Calculated properties

1. GaBSb$_2$ in R3m, No. 160, same cell size and shape as InBSb$_2$: optB86b-vdW DOS within ~0.2 eV of E$_F$ 0.115 states/eV per atom
2. Co3Ga in Immm: GGA-PBEsol DOS within ~0.2 eV of E$_F$ 1.068 states/eV per atom, mean carrier speed at the Fermi energy 2.524 10⁵ m/s, spin polarization around the Fermi energy -63.73 %, highest spin moment of any atom 1.555 Bohr magnetons
3. Mg$_4$Pd$_3$Cd in R$\bar{3}$m, No. 166: GGA-PBEsol DOS within ~0.2 eV of E$_F$ 0.358 states/eV per atom, Hill-averaged shear modulus G$_H$ 29.71 GPa, modulus of elasticity (Hill average) 80.17 GPa, C11 151.9 GPa, C12 67.50 GPa, C13 49.25 GPa
4. bismuth oxytelluride in I4/mmm, No. 139, biaxial ε$_∥$ = +2.4%, (100) plane: SCAN+rVV10 DOS within ~0.2 eV of E$_F$ 0.057 states/eV per atom, total energy per atom referenced to zero strain 8.295 meV per atom, mean in-plane stress σ$_∥$ (positive = tensile) 2.880 GPa
5. Gd2C in R-3m, -2% uniaxial strain along [0001]: GGA-PBEsol DOS within ~0.2 eV of E$_F$ 0.633 states/eV per atom, mean carrier speed at the Fermi energy 2.921 10⁵ m/s, spin polarization around the Fermi energy -3.33 %, highest spin moment of any atom 7.085 Bohr magnetons, total energy per atom referenced to zero strain 1.594 meV per atom, uniaxial stress (tension positive) -1.386 GPa
6. Co$_2$Ni$_2$GeSi in P4mm, No. 99: HSE DOS within ~0.2 eV of E$_F$ 0.325 states/eV per atom, spin polarization around the Fermi energy 23.65 %, highest spin moment of any atom 1.836 Bohr magnetons
7. CoNiW$_2$P$_4$ in P$\bar{3}$m1, No. 164, +4.5% [0001]/[1$\bar{1}$00] shear strain: rMGGAC (remark: doubtful: the run may have ended in a false, metastable or unconverged electronic or spin state) DOS within ~0.2 eV of E$_F$ 0.331 states/eV per atom
8. Cs$_2$LiVI$_6$ in P$\bar{3}$m1, No. 164: GGA-PBEsol DOS within ~0.2 eV of E$_F$ 0.660 states/eV per atom, spin polarization around the Fermi energy 100 %, highest spin moment of any atom 1.871 Bohr magnetons
9. Rh$_2$Ni in C2/m, No. 12: GGA-PBEsol DOS within ~0.2 eV of E$_F$ 1.574 states/eV per atom, spin polarization around the Fermi energy -13.91 %, highest spin moment of any atom 0.510 Bohr magnetons
10. BaRh$_3$Sn$_2$ in P6/mmm, No. 191: GGA-PBEsol DOS within ~0.2 eV of E$_F$ 0.378 states/eV per atom
11. YAgSn in P6$_3$mc, No. 186, +3.6% (0001) biaxial strain, out-of-plane dimension fixed: GGA-PBEsol DOS within ~0.2 eV of E$_F$ 0.187 states/eV per atom, total energy per atom referenced to zero strain 37.37 meV per atom, mean in-plane stress σ$_∥$ (positive = tensile) 6.630 GPa
12. B2 NiTi in Pm$\bar{3}$m, No. 221, pressure: 4 GPa: GGA-PBEsol DOS within ~0.2 eV of E$_F$ 1.331 states/eV per atom, mean carrier speed at the Fermi energy 3.542 10⁵ m/s
13. Cs2MoI6 in P-3m1, on the lattice of Cs2UI6: r²SCAN DOS within ~0.2 eV of E$_F$ 0.555 states/eV per atom, spin polarization around the Fermi energy 96.21 %, highest spin moment of any atom 1.945 Bohr magnetons
14. 1T''-VTe2 in C2/m, +2% biaxial strain in the (010) plane, other dimensions held: rev-vdW-DF2 DOS within ~0.2 eV of E$_F$ 0.630 states/eV per atom, total energy per atom referenced to zero strain 5.557 meV per atom, mean in-plane stress σ$_∥$ (positive = tensile) 1.753 GPa
15. Ni$_4$Pt$_5$Cu in P4/mmm, No. 123: r²SCAN DOS within ~0.2 eV of E$_F$ 0.908 states/eV per atom, spin polarization around the Fermi energy -59.08 %, highest spin moment of any atom 1.013 Bohr magnetons
16. WIr2Co in P4/mmm: r²SCAN DOS within ~0.2 eV of E$_F$ 0.797 states/eV per atom, mean carrier speed at the Fermi energy 3.529 10⁵ m/s, total energy with respect to the Cmcm structure 78.12 meV per atom